Computed values

Crystal; Method; Remark; Formation energy when neutral (from hcp Co, O2 gas, bcc Mo and α-S) [eV]
paired Co_Mo and O_S substitutionals at adjacent sites in free-standing monolayer 2H-MoS2; rev-vdW-DF2; not checked against measurements; 2.33